DFT results

1. methyl-terminated OSG (SiCOH) with Me/Si ≈ 0.67 (Si<sub>27</sub>C<sub>18</sub>O<sub>45</sub>H<sub>54</sub> cell), one HCl molecule, at one cell's bottleneck, centred 1.96 Å from the nearest atom of the undisturbed glass, closest contact H to O 1.91 Å, at the transition state: r²SCAN+rVV10 (remark: the glass is a bond-switching model; a lower path may be missing) total Bader charge of the molecule -0.02 e, molecular bond length 1.297 Å, largest single-atom displacement of the glass network 0.82 Å, strain energy stored in the glass 0.17 eV
2. amorphous SiO2 of low density, one HF molecule, at one cell's lowest site, centred 2.65 Å from the nearest atom of the undisturbed glass, closest contact H to O 1.71 Å, at rest: r²SCAN+rVV10 (remark: the glass is a bond-switching model) total Bader charge of the molecule -0.04 e, molecular bond length 0.950 Å, largest single-atom displacement of the glass network 0.07 Å, strain energy stored in the glass 0.06 eV
3. organosilicate glass (SiCOH) with one methyl group to each Si (modelled as Si22C22O33H66), one H2 molecule, at one cell's lowest site, centred 2.7 Å from the nearest atom of the undisturbed glass, closest contact H to H 2.46 Å, at rest: r²SCAN+rVV10 (remark: the glass is a bond-switching model) total Bader charge of the molecule 0.00 e, molecular bond length 0.746 Å, largest single-atom displacement of the glass network 0.09 Å, strain energy stored in the glass 0.00 eV
4. amorphous SiOCN containing 11 atomic percent hydrogen (modeled as Si<sub>40</sub>O<sub>40</sub>N<sub>18</sub>C<sub>10</sub>H<sub>14</sub>), one HF molecule, at one cell's bottleneck, centred 2.74 Å from the nearest atom of the undisturbed glass, closest contact H to O 2.33 Å, at the transition state: r²SCAN+rVV10 (remark: the glass is a bond-switching model; for the intact gas, which may also react with the glass) total Bader charge of the molecule -0.02 e, molecular bond length 0.935 Å, largest single-atom displacement of the glass network 0.13 Å, strain energy stored in the glass 0.02 eV